Q: What does r2SCAN+rVV10 give for a surface Mo atom (bonded to 2 O and 10 Mo, and to N of the adsorbate; 1.1 Å below the adsorbate-free surface's top heavy atom) beside reacted imidazole (split into C3H3N2 (on Mo) and H (on Mo)) on (110) surface of molybdenum with a 2×1 superstructure of oxygen in threefold hollows at half-monolayer coverage (coverage 0.89 per nm²) (remark: other products may be lower)?
A: The minimum Mo–O bond length is 2.06 Å, the max. Mo-O bond distance is 2.09 Å, the shortest Mo–Mo bond is 2.64 Å, the maximum Mo–Mo bond length is 3.20 Å and the molybdenum–nitrogen bond distance to the adsorbate is 2.17 Å.